DFT results

Task: estimate the TASK on r²SCAN+rVV10 geometries result for 2H-phase MoS₂ (P63/mmc) with 1% Se-for-S substitution (dopant concentration 3.7×10²⁰ cm⁻³) (neutral dopants periodically arranged in the layered bulk, cell fixed to the undoped r2SCAN+rVV10 one, spin-orbit interaction omitted) (remark: not checked against measurements).
Answer: VBM energy of the doped crystal relative to the pristine VBM, after alignment at the host cores 0.000 eV, Bloch character retained by the valence band edge 100 %, Se share of the VB edge 0.3 %, doping-induced conduction band edge shift (aligned at the host cores) -0.005 eV, unfolded spectral weight of the conduction band minimum 100 % and Se contribution to the conduction band minimum 0.4 %

Q: What does LAK on r²SCAN geometries give for bulk AlP (F-43m) in which S substitutes for 6.25% of the P (N_S = 1.5×10²¹ cm⁻³) (non-SOC calculation, ordered array of neutral impurities, host at its undoped r2SCAN lattice constants) (remark: not checked against measurements)?
A: The VBM energy of the doped crystal relative to the pristine VBM, after alignment at the host cores is -0.112 eV, the Bloch character retained by the valence band edge is 95 %, the S share of the VB edge is 1.6 %, the doping-induced conduction band edge shift (aligned at the host cores) is -0.062 eV, the unfolded spectral weight of the conduction band minimum is 99 % and the S contribution to the conduction band minimum is 3.7 %.

Task: estimate the HSE06 on r²SCAN+rVV10 geometries result for bromine-doped γ-InSe, R3m, with Br substituting for 3.12% of the Se atoms (5.3×10²⁰ /cm³) (bulk layered crystal, ordered array of neutral dopants, site bonded to 3 In in the upper half of its layer (along z), undoped r2SCAN+rVV10 lattice, site symmetry 3m, no SOC) (remark: not checked against measurements; another form is close in energy, and other methods may prefer it).
Answer: VBM energy of the doped crystal relative to the pristine VBM, after alignment at the host cores -0.060 eV, Bloch character retained by the valence band edge 98 %, Br share of the VB edge 0.7 %, doping-induced conduction band edge shift (aligned at the host cores) -0.088 eV, unfolded spectral weight of the conduction band minimum 99 % and Br contribution to the conduction band minimum 1.3 %

Q: What does DFT (r2SCAN) give for InP (space group F-43m) doped with 6.1×10²⁰ cm⁻³ Sc occupying 3.12% of the In sublattice (non-SOC calculation, ordered array of charge-neutral dopants, undoped r2SCAN+rVV10 cell parameters) (remark: not checked against measurements)?
A: The VBM energy of the doped crystal relative to the pristine VBM, after alignment at the host cores is -0.069 eV, the Bloch character retained by the valence band edge is 95 %, the Sc share of the VB edge is 2.6 %, the doping-induced conduction band edge shift (aligned at the host cores) is 0.064 eV, the unfolded spectral weight of the conduction band minimum is 96 % and the Sc contribution to the conduction band minimum is 0.2 %.